Relaxed structures from a DFT study of these cases:
- an O vacancy with added 2 H near the interface of orthorhombic HfO2(100) on amorphous SiO2
- an O vacancy near the interface of orthorhombic HfO2(100) on amorphous SiO2

They can include metastable forms and reference structures, such as a clean host or a free molecule. Learned potentials proposed many of the starting structures, and made any amorphous part.

A periodic cell (H2Hf50O173Si37, charge +2), relaxed in r2SCAN:
262
Lattice="11.2608 0 0 0.0512 11.2991 0 0 0 25.829" pbc="T T T"
O 9.61 7.973 0.002
O 11.13 10.226 0.028
O 6.676 1.076 0.134
O 2.842 6.011 0.147
O 4.903 7.647 0.224
O 9.242 1.892 0.295
O 0.302 6.751 0.323
O 7.205 8.836 0.279
O 4.826 4.122 0.413
O 2.418 10.908 0.39
Hf 2.39 1.825 0.928
Hf 9.051 4.101 0.926
Hf 1.063 4.939 0.905
Hf 3.516 9.279 1.066
Hf 11.221 8.571 1.168
Hf 6.776 10.686 1.238
Hf 5.86 2.775 1.334
Hf 4.59 5.862 1.253
Hf 10.406 0.6 1.416
Hf 8.169 7.372 1.394
O 4.205 1.581 1.79
O 10.843 3.679 1.828
O 8.728 10.684 1.753
O 6.524 6.169 1.865
O 1.823 8.408 1.884
O 0.925 1.08 2.446
O 7.652 3.31 2.406
O 2 3.382 2.427
O 5.311 10.045 2.411
O 9.87 7.893 2.547
O 3.205 5.559 2.639
O 8.834 5.576 2.575
O 6.453 1.006 2.715
O 4.123 7.885 2.669
O 10.98 10.178 2.668
O 0.7 6.097 2.949
O 5.275 3.966 3.035
O 7.46 8.591 3.024
O 3.002 10.664 3.032
O 9.748 1.605 3.114
Hf 4.582 0.499 3.587
Hf 0.244 2.828 3.581
Hf 7.007 5.084 3.614
Hf 2.376 7.279 3.583
Hf 9.21 9.653 3.685
Hf 7.903 1.8 3.987
Hf 3.399 4.043 3.974
Hf 10.24 6.272 3.989
Hf 5.608 8.546 3.961
Hf 1.245 10.826 3.96
O 3.46 1.941 4.464
O 10.28 4.209 4.512
O 5.782 6.479 4.482
O 1.233 8.736 4.506
O 8.04 11.042 4.532
O 0.491 1.274 5.015
O 7.255 3.548 5.042
O 9.505 8.069 5.048
O 5.018 10.307 5.038
O 2.718 5.789 5.083
O 1.647 3.524 5.204
O 8.407 5.803 5.215
O 10.643 10.332 5.239
O 6.121 1.287 5.295
O 3.93 8.031 5.308
O 4.634 4.233 5.708
O 0.141 6.503 5.724
O 6.894 8.785 5.718
O 2.429 11.022 5.74
O 9.1 2.012 5.756
Hf 2.287 1.779 6.239
Hf 9.054 4.065 6.249
Hf 4.548 6.281 6.24
Hf 0.039 8.594 6.226
Hf 6.798 10.847 6.253
Hf 10.304 0.621 6.563
Hf 5.835 2.863 6.616
Hf 1.333 5.1 6.594
Hf 8.064 7.395 6.573
Hf 3.621 9.626 6.621
O 6.375 6.219 7.13
O 1.872 8.509 7.134
O 4.095 1.75 7.199
O 10.869 3.949 7.157
O 8.614 10.782 7.163
O 0.804 1.134 7.579
O 3.109 5.633 7.634
O 9.828 7.934 7.645
O 7.603 3.427 7.696
O 5.385 10.197 7.688
O 10.975 10.159 7.795
O 6.486 1.158 7.931
O 1.965 3.37 7.9
O 8.742 5.662 7.854
O 4.201 7.97 7.986
O 0.723 6.235 8.331
O 9.727 1.733 8.417
O 5.25 3.971 8.386
O 7.466 8.52 8.393
O 3.046 10.794 8.379
Hf 2.402 7.369 8.819
Hf 9.146 9.704 8.841
Hf 4.714 0.632 8.915
Hf 0.16 2.889 8.89
Hf 6.932 5.196 8.877
Hf 1.182 10.837 9.077
Hf 10.139 6.431 9.184
Hf 7.893 1.909 9.289
Hf 3.431 4.013 9.253
Hf 5.66 8.675 9.338
O 5.708 6.588 9.721
O 1.251 8.767 9.705
O 10.346 4.386 9.862
O 8.154 11.187 9.924
O 3.506 1.943 9.955
O 0.601 1.262 10.097
O 2.77 5.801 10.167
O 9.563 8.157 10.263
O 5.037 10.445 10.324
O 10.626 10.382 10.314
O 7.311 3.698 10.373
O 8.379 5.971 10.437
O 6.159 1.456 10.584
O 1.611 3.537 10.578
O 3.961 8.175 10.853
O 4.681 4.235 10.982
O 0.123 6.637 11.024
O 9.152 2.203 11.106
O 6.941 8.9 11.057
O 2.127 10.866 11.054
Hf 4.526 6.279 11.409
Hf 0.053 8.723 11.367
Hf 2.161 1.603 11.453
Hf 9.037 4.255 11.47
Hf 6.746 10.929 11.64
Hf 9.99 0.456 11.671
Hf 1.256 5.216 11.735
Hf 8.131 7.503 11.941
Hf 5.969 3 12.044
Hf 3.386 9.746 12.135
H 1.83 8.434 12.176
O 6.344 6.206 12.271
O 0.302 1.517 12.619
O 10.88 4.066 12.555
O 2.974 5.763 12.62
O 8.482 11.043 12.559
O 3.475 0.769 12.83
O 9.846 8.158 12.876
O 11.009 10.265 12.891
O 8.815 5.729 12.999
O 6.088 1.198 13.075
O 5.22 10.249 13.092
O 1.942 3.316 13.225
O 7.627 3.635 13.185
Si 0.331 2.905 13.424
O 4.555 3.289 13.458
Si 4.807 0.436 13.749
O 7.163 8.018 13.706
O 1.135 6.068 13.792
Si 6.101 6.84 13.817
O 4.497 7.058 13.764
Si 10.339 9.251 14
O 2.707 9.707 14.007
Si 8.005 4.924 14.184
Si 2.874 6.317 14.233
Si 3.238 3.514 14.325
H 0.427 6.42 14.343
O 6.637 5.62 14.749
O 0.365 8.62 14.745
O 11.059 2.758 14.882
O 3.197 4.948 15.037
O 9.213 9.585 15.097
Si 1.925 8.907 15.164
O 2.595 7.457 15.344
O 4.702 0.656 15.354
O 2.851 2.386 15.416
O 8.985 4.844 15.454
O 0.361 0.328 15.918
Si 11.039 1.803 16.191
Si 4.072 1.829 16.335
O 9.538 7.315 16.373
O 5.046 3.132 16.475
O 9.482 1.618 16.556
Si 9.214 8.906 16.597
O 1.838 9.618 16.617
Si 9.478 5.738 16.742
Si 0.579 10.506 17.108
O 10.888 5.072 17.173
O 0.583 2.631 17.315
O 7.473 3.109 17.262
O 10.467 9.643 17.336
O 7.793 9.098 17.384
Si 6.005 3.585 17.707
O 3.626 1.403 17.832
Si 8.663 2.196 17.824
O 8.576 5.55 18.035
O 6.047 5.156 18.126
Si 11.099 3.792 18.169
O 0.842 0.03 18.459
O 8.028 0.962 18.628
O 9.707 3.106 18.681
Si 7.062 8.884 18.857
O 5.532 2.729 18.989
Si 7.306 5.791 18.975
O 5.445 9.013 19.125
Si 4.217 1.846 19.307
O 7.318 7.359 19.276
O 0.732 4.224 19.408
O 1.269 6.847 19.665
Si 8.415 0.085 19.927
O 7.76 9.939 19.857
Si 0.332 10.915 19.925
O 0.562 9.335 19.985
O 10.041 11.223 20.004
O 4.669 0.523 20.087
O 3.277 2.668 20.359
O 7.47 5.038 20.387
Si 1.18 5.399 20.39
O 3.074 8.689 20.378
Si 1.538 8.197 20.527
Si 4.682 8.754 20.559
O 2.65 5.114 20.965
O 0.993 0.431 21.103
O 7.979 0.903 21.222
O 5.097 4.33 21.165
O 5.188 7.406 21.308
Si 3.584 3.896 21.412
O 5.079 9.893 21.648
Si 4.681 0.159 21.671
Si 6.59 4.607 21.672
O 0.166 5.497 21.653
O 1.036 7.933 22.054
O 3.263 0.4 22.349
O 7.236 3.261 22.263
Si 7.23 1.663 22.393
Si 1.693 0.645 22.525
O 5.733 1.069 22.493
O 6.486 5.757 22.813
Si 0.419 6.618 22.797
Si 5.449 7.005 22.857
O 3.414 3.648 23.014
O 1.409 2.125 23.121
O 4.064 6.685 23.622
O 1.22 10.874 23.64
O 10.32 6.766 23.652
O 6.151 8.205 23.723
O 8.07 1.372 23.756
O 1.576 6.211 23.837
Si 2.53 2.83 24.096
Si 2.793 6.949 24.621
O 3.317 1.72 24.951
O 2.619 8.475 25.141
Si 7.881 1.908 25.237
Si 10.111 6.425 25.233
Si 5.84 8.672 25.217
Si 1.123 11.059 25.22
O 1.869 3.561 25.456
O 10.608 4.767 25.477
O 7.39 3.41 25.599
O 5.169 10.098 25.611
O 0.567 1.23 25.749
O 8.571 5.878 25.799

A periodic cell (H2Hf50O173Si37), relaxed in r2SCAN:
262
Lattice="11.2608 0 0 0.0512 11.2991 0 0 0 25.829" pbc="T T T"
O 9.635 7.982 0.007
O 11.144 10.229 0.028
O 6.688 1.089 0.127
O 2.867 6.019 0.143
O 4.935 7.641 0.206
O 9.256 1.907 0.283
O 0.336 6.772 0.315
O 7.232 8.851 0.271
O 4.847 4.146 0.407
O 2.429 10.916 0.38
Hf 2.389 1.841 0.943
Hf 9.065 4.119 0.939
Hf 1.087 4.962 0.944
Hf 3.541 9.298 1.068
Hf 11.242 8.583 1.185
Hf 6.794 10.7 1.24
Hf 5.867 2.798 1.34
Hf 4.609 5.878 1.278
Hf 10.411 0.618 1.426
Hf 8.189 7.384 1.401
O 8.743 10.709 1.74
O 4.213 1.601 1.777
O 10.857 3.687 1.827
O 6.547 6.185 1.864
O 1.849 8.423 1.874
O 0.936 1.093 2.443
O 7.661 3.325 2.405
O 2.007 3.397 2.422
O 5.31 10.057 2.384
O 3.197 5.57 2.642
O 8.851 5.589 2.57
O 4.151 7.876 2.624
O 9.885 7.905 2.551
O 6.455 1.02 2.707
O 10.986 10.196 2.662
O 0.709 6.107 2.937
O 5.281 4.001 3.022
O 7.474 8.623 2.996
O 3.01 10.675 3.017
O 9.754 1.621 3.107
Hf 4.585 0.521 3.59
Hf 0.252 2.845 3.601
Hf 7.026 5.1 3.632
Hf 2.411 7.305 3.599
Hf 9.23 9.664 3.7
Hf 5.624 8.562 3.945
Hf 7.907 1.816 4.002
Hf 3.407 4.064 4.002
Hf 10.261 6.279 4.009
Hf 1.252 10.841 3.968
O 3.466 1.965 4.446
O 10.282 4.216 4.506
O 5.796 6.501 4.471
O 1.222 8.747 4.483
O 8.045 11.055 4.51
O 0.492 1.291 5.013
O 7.256 3.563 5.042
O 9.51 8.08 5.041
O 5.036 10.321 5.005
O 2.724 5.807 5.098
O 1.654 3.541 5.2
O 8.426 5.806 5.21
O 3.895 8.056 5.2
O 10.654 10.345 5.234
O 6.133 1.304 5.286
O 9.102 2.019 5.748
O 4.636 4.246 5.71
O 0.155 6.508 5.721
O 6.895 8.788 5.689
O 2.442 11.048 5.706
Hf 4.544 6.331 6.247
Hf 0.043 8.604 6.242
Hf 2.283 1.805 6.26
Hf 9.057 4.07 6.281
Hf 6.816 10.866 6.251
Hf 10.31 0.634 6.593
Hf 5.826 2.881 6.641
Hf 1.344 5.109 6.645
Hf 8.065 7.395 6.584
Hf 3.633 9.644 6.574
O 10.881 3.938 7.148
O 6.387 6.19 7.111
O 1.897 8.529 7.103
O 8.625 10.782 7.141
O 4.105 1.733 7.164
O 0.825 1.129 7.583
O 9.842 7.927 7.623
O 5.385 10.213 7.638
O 7.603 3.43 7.701
O 3.125 5.652 7.665
O 4.295 7.922 7.76
O 10.976 10.168 7.784
O 6.488 1.16 7.919
O 1.976 3.374 7.899
O 8.735 5.67 7.856
O 0.728 6.225 8.335
O 7.48 8.529 8.337
O 3.057 10.751 8.341
O 9.722 1.727 8.399
O 5.238 3.96 8.407
Hf 2.474 7.412 8.792
Hf 9.163 9.69 8.842
Hf 4.711 0.632 8.914
Hf 0.181 2.873 8.919
Hf 6.917 5.207 8.909
Hf 1.208 10.783 9.112
Hf 10.157 6.41 9.2
Hf 5.65 8.698 9.242
Hf 7.885 1.913 9.307
Hf 3.432 4.009 9.357
O 1.122 8.705 9.628
O 5.733 6.638 9.731
O 10.282 4.349 9.8
O 3.438 1.881 9.898
O 8.137 11.178 9.897
O 0.563 1.214 10.098
O 2.721 5.832 10.231
O 9.538 8.127 10.228
O 3.745 8.261 10.264
O 5.09 10.438 10.27
O 10.603 10.352 10.312
O 7.289 3.696 10.387
O 8.335 5.958 10.449
O 6.135 1.466 10.579
O 1.586 3.527 10.585
O 4.574 4.088 11.031
O 6.881 8.882 11.044
O 2.157 10.778 11.042
O 9.157 2.188 11.077
O 0.067 6.556 11.056
Hf 4.395 6.58 11.371
Hf 11.287 8.661 11.353
Hf 2.167 1.496 11.457
Hf 9.044 4.247 11.455
Hf 6.718 10.95 11.623
Hf 9.997 0.442 11.652
Hf 1.354 5.251 11.813
Hf 8 7.468 11.981
Hf 5.92 3.052 12.095
H 1.807 8.241 12.065
Hf 3.479 9.457 12.152
O 6.134 6.139 12.376
O 10.893 4.063 12.513
O 8.467 11.046 12.531
O 0.305 1.5 12.621
O 3.125 5.781 12.769
O 9.736 8.184 12.839
O 3.451 0.95 12.91
O 10.989 10.246 12.872
O 8.807 5.724 12.974
O 6.066 1.211 13.07
O 5.179 10.284 13.069
O 1.954 3.327 13.215
O 7.708 3.59 13.191
Si 0.349 2.913 13.379
O 4.609 3.359 13.613
Si 4.769 0.463 13.736
O 1.137 6.043 13.763
O 7.098 7.914 13.758
Si 6.041 6.714 13.959
Si 10.262 9.257 13.958
O 2.655 9.589 13.978
Si 8.093 4.875 14.179
H 0.381 6.307 14.293
Si 3.208 3.494 14.365
Si 2.968 6.286 14.406
O 4.564 6.849 14.511
O 0.258 8.621 14.742
O 11.079 2.795 14.848
O 6.766 5.522 14.821
Si 1.831 8.857 15.149
O 9.14 9.607 15.066
O 2.993 4.851 15.178
O 4.715 0.621 15.365
O 2.828 2.314 15.422
O 9.139 4.839 15.418
O 2.396 7.394 15.451
O 0.332 0.373 15.899
Si 11.045 1.861 16.156
Si 4.056 1.782 16.33
O 9.509 7.345 16.387
O 9.486 1.69 16.533
O 5.022 3.091 16.504
Si 9.165 8.935 16.56
O 1.757 9.636 16.586
Si 9.495 5.761 16.721
Si 0.518 10.54 17.073
O 0.58 2.685 17.294
O 7.461 3.096 17.295
O 10.899 5.154 17.255
O 10.39 9.704 17.317
O 7.741 9.123 17.352
Si 5.982 3.556 17.715
O 3.618 1.367 17.846
Si 8.686 2.218 17.826
O 8.52 5.532 17.959
O 6 5.127 18.14
Si 11.111 3.828 18.177
O 0.763 0.069 18.437
O 8.118 0.947 18.63
O 9.719 3.135 18.69
Si 7.048 8.888 18.828
Si 7.281 5.784 18.929
O 5.534 2.694 19.008
O 5.442 9.036 19.14
O 7.293 7.354 19.223
Si 4.209 1.823 19.31
O 0.754 4.215 19.431
O 1.307 6.845 19.672
O 7.781 9.92 19.833
Si 8.439 0.062 19.938
O 0.616 9.342 19.93
Si 0.345 10.918 19.919
O 4.647 0.503 20.106
O 10.054 11.178 20.127
O 3.284 2.658 20.372
O 7.476 5.053 20.355
Si 1.207 5.399 20.399
O 3.099 8.695 20.424
Si 1.559 8.205 20.524
Si 4.707 8.767 20.583
O 2.676 5.112 20.972
O 1.05 0.424 21.081
O 7.939 0.875 21.214
O 5.114 4.32 21.17
O 5.227 7.415 21.312
Si 3.601 3.888 21.421
Si 6.613 4.612 21.647
Si 4.687 0.164 21.693
O 0.191 5.51 21.659
O 5.115 9.902 21.675
O 1.012 7.964 22.038
O 7.276 3.266 22.223
O 3.274 0.38 22.387
Si 7.233 1.672 22.387
Si 1.705 0.648 22.528
O 5.724 1.108 22.498
O 6.521 5.755 22.796
Si 0.437 6.64 22.8
Si 5.484 7.003 22.861
O 3.426 3.649 23.021
O 1.422 2.135 23.109
O 4.098 6.678 23.614
O 1.205 10.889 23.638
O 8.073 1.391 23.749
O 10.341 6.774 23.657
O 6.189 8.202 23.722
O 1.614 6.244 23.816
Si 2.532 2.839 24.108
Si 2.831 6.959 24.623
O 3.316 1.725 24.953
O 2.664 8.488 25.122
Si 7.891 1.926 25.238
Si 10.138 6.437 25.245
Si 5.868 8.675 25.216
Si 1.128 11.071 25.225
O 1.877 3.576 25.461
O 10.632 4.787 25.493
O 7.404 3.428 25.594
O 5.192 10.102 25.591
O 0.574 1.241 25.746
O 8.59 5.89 25.794

A periodic cell (H2Hf50O173Si37, charge +4), relaxed in r2SCAN:
262
Lattice="11.2608 0 0 0.0512 11.2991 0 0 0 25.829" pbc="T T T"
O 11.142 10.245 0.008
O 6.689 1.093 0.13
O 2.838 6.021 0.158
O 4.906 7.661 0.2
O 9.249 1.922 0.327
O 0.297 6.755 0.323
O 7.209 8.84 0.272
O 4.816 4.123 0.449
O 2.428 10.917 0.368
Hf 2.41 1.837 0.9
Hf 9.061 4.118 0.927
Hf 1.059 4.939 0.868
Hf 3.52 9.279 1.018
Hf 11.236 8.586 1.14
Hf 4.599 5.887 1.236
Hf 6.787 10.695 1.213
Hf 5.878 2.785 1.343
Hf 10.426 0.61 1.399
Hf 8.183 7.384 1.384
O 4.22 1.58 1.78
O 10.856 3.705 1.837
O 8.742 10.689 1.75
O 6.529 6.176 1.875
O 1.831 8.425 1.892
O 0.941 1.098 2.438
O 7.673 3.329 2.424
O 2.027 3.403 2.43
O 5.338 10.066 2.408
O 9.892 7.907 2.537
O 8.85 5.593 2.579
O 4.147 7.907 2.642
O 6.478 1.021 2.716
O 3.271 5.582 2.678
O 11.001 10.188 2.658
O 0.734 6.109 2.966
O 7.479 8.591 3.031
O 3.019 10.678 3.037
O 9.771 1.612 3.121
O 5.302 3.933 3.084
Hf 4.597 0.512 3.561
Hf 0.269 2.842 3.564
Hf 7.016 5.093 3.61
Hf 2.403 7.297 3.563
Hf 9.225 9.666 3.66
Hf 5.62 8.56 3.936
Hf 1.262 10.838 3.938
Hf 7.925 1.817 3.977
Hf 3.42 4.05 3.978
Hf 10.267 6.283 3.971
O 3.478 1.944 4.478
O 10.304 4.22 4.526
O 5.791 6.492 4.503
O 1.264 8.746 4.528
O 8.057 11.053 4.536
O 0.516 1.285 5.015
O 9.532 8.079 5.041
O 5.039 10.324 5.038
O 7.278 3.561 5.064
O 2.733 5.807 5.117
O 1.667 3.536 5.227
O 8.419 5.813 5.205
O 10.656 10.341 5.233
O 6.136 1.312 5.306
O 3.923 8.056 5.28
O 6.907 8.795 5.722
O 2.436 11.029 5.747
O 9.122 2.023 5.77
O 4.64 4.245 5.757
O 0.15 6.506 5.753
Hf 2.307 1.783 6.223
Hf 9.081 4.075 6.23
Hf 4.548 6.312 6.229
Hf 0.07 8.6 6.207
Hf 6.814 10.86 6.221
Hf 10.341 0.63 6.533
Hf 8.091 7.397 6.529
Hf 5.852 2.877 6.615
Hf 1.359 5.115 6.605
Hf 3.639 9.638 6.593
O 6.382 6.229 7.145
O 4.108 1.761 7.227
O 10.892 3.961 7.189
O 1.882 8.544 7.206
O 8.626 10.809 7.168
O 0.826 1.142 7.585
O 9.842 7.948 7.639
O 7.607 3.451 7.717
O 3.136 5.644 7.696
O 5.407 10.208 7.697
O 8.766 5.667 7.825
O 11.002 10.161 7.785
O 6.502 1.161 7.937
O 1.994 3.38 7.937
O 4.241 7.964 7.922
O 9.749 1.736 8.432
O 0.763 6.253 8.372
O 7.489 8.513 8.386
O 3.078 10.799 8.38
O 5.256 3.961 8.494
Hf 2.465 7.389 8.846
Hf 9.169 9.723 8.783
Hf 4.715 0.648 8.896
Hf 0.182 2.872 8.885
Hf 6.921 5.238 8.856
Hf 10.162 6.414 9.127
Hf 1.216 10.809 9.069
Hf 7.914 1.924 9.246
Hf 3.418 4.022 9.277
Hf 5.687 8.678 9.264
O 5.649 6.601 9.751
O 1.283 8.749 9.822
O 10.406 4.404 9.894
O 3.557 1.955 10.016
O 8.214 11.2 9.956
O 0.629 1.221 10.097
O 9.572 8.159 10.243
O 2.749 5.782 10.264
O 10.631 10.376 10.282
O 7.284 3.711 10.382
O 8.396 5.959 10.37
O 5.036 10.442 10.357
O 6.21 1.441 10.574
O 1.622 3.493 10.604
O 3.789 8.181 10.683
O 6.933 8.937 11.009
O 2.246 10.85 11.034
O 9.119 2.225 11.108
O 0.129 6.654 11.078
O 4.588 4.251 11.234
Hf 11.206 8.726 11.337
Hf 2.167 1.543 11.466
Hf 9.031 4.278 11.46
Hf 4.463 6.395 11.483
Hf 9.962 0.464 11.619
Hf 6.809 10.941 11.627
Hf 1.194 5.16 11.693
Hf 8.132 7.501 11.839
Hf 6.052 3.002 11.935
Hf 3.644 9.76 12.009
O 6.387 6.241 12.174
O 10.831 3.989 12.511
O 0.278 1.456 12.604
O 8.484 11.097 12.603
H 4.109 3.992 12.762
O 2.801 5.86 12.814
O 9.793 8.158 12.835
O 3.488 0.805 12.908
O 10.96 10.243 12.852
O 8.814 5.751 12.971
O 6.078 1.321 13.085
O 5.285 10.329 13.132
O 7.536 3.718 13.168
O 1.844 3.26 13.305
O 4.625 7.527 13.272
Si 0.224 2.831 13.42
O 2.423 9.38 13.513
O 4.368 3.476 13.58
Si 6.119 7.054 13.645
O 7.279 8.129 13.591
Si 4.854 0.509 13.779
O 0.712 5.913 13.839
Si 10.244 9.256 13.968
Si 7.89 5.036 14.142
H 11.158 6.204 14.266
Si 2.272 6.111 14.37
Si 2.999 3.433 14.513
O 6.523 5.814 14.639
O 0.256 8.536 14.671
O 10.897 2.713 14.857
Si 1.823 8.86 14.93
O 9.179 9.619 15.103
O 2.757 4.844 15.225
O 2.527 7.42 15.208
O 4.778 0.682 15.384
O 8.826 4.901 15.433
O 2.793 2.212 15.499
O 0.272 0.336 15.885
Si 10.901 1.777 16.196
O 9.495 7.319 16.319
O 1.903 9.713 16.29
Si 4.088 1.781 16.409
O 4.927 3.186 16.48
O 9.36 1.57 16.59
Si 9.234 8.912 16.6
Si 9.394 5.754 16.72
Si 0.644 10.483 17.005
O 10.808 5.051 17.078
O 7.381 3.132 17.212
O 0.474 2.615 17.291
O 10.58 9.56 17.261
O 7.849 9.135 17.43
Si 5.937 3.653 17.695
Si 8.55 2.223 17.834
O 3.678 1.327 17.888
O 8.538 5.586 18.037
Si 11.011 3.807 18.132
O 6.008 5.224 18.096
O 1.065 11.189 18.387
O 9.611 3.151 18.646
O 7.893 1.044 18.702
Si 7.096 8.924 18.903
O 5.486 2.806 18.98
Si 7.268 5.829 18.981
O 5.476 9.065 19.153
O 0.661 4.263 19.346
O 7.32 7.39 19.308
Si 4.247 1.846 19.354
O 1.232 6.866 19.641
O 10.047 0.044 19.729
Si 0.37 10.914 19.844
Si 8.462 0.132 19.915
O 7.829 9.971 19.888
O 0.489 9.333 20.037
O 4.791 0.566 20.135
O 3.051 8.707 20.317
O 3.253 2.641 20.366
O 7.424 5.03 20.363
Si 1.144 5.41 20.351
Si 1.518 8.206 20.518
Si 4.658 8.761 20.553
O 2.622 5.1 20.892
O 1.005 0.426 21.048
O 5.066 4.318 21.164
O 8.151 0.883 21.287
O 5.149 7.4 21.293
Si 3.549 3.899 21.392
O 0.158 5.493 21.637
Si 4.723 0.157 21.707
Si 6.564 4.586 21.658
O 5.021 9.875 21.675
O 1.081 7.908 22.058
O 7.224 3.234 22.221
O 3.287 0.47 22.326
Si 7.304 1.641 22.4
Si 1.702 0.655 22.477
O 5.835 0.982 22.536
O 6.465 5.742 22.796
Si 0.425 6.605 22.787
Si 5.437 6.997 22.838
O 3.369 3.683 22.997
O 1.388 2.125 23.091
O 4.056 6.686 23.621
O 10.326 6.772 23.642
O 1.247 10.884 23.608
O 6.156 8.194 23.703
O 8.139 1.419 23.777
O 1.565 6.184 23.849
Si 2.503 2.836 24.064
Si 2.783 6.94 24.611
O 3.308 1.736 24.923
O 2.599 8.467 25.139
Si 7.898 1.935 25.249
Si 10.11 6.436 25.218
Si 5.854 8.677 25.189
Si 1.135 11.075 25.187
O 1.858 3.564 25.437
O 10.602 4.772 25.466
O 7.392 3.431 25.622
O 5.182 10.103 25.592
O 0.579 1.241 25.737
O 8.573 5.892 25.8
O 9.616 7.987 25.82
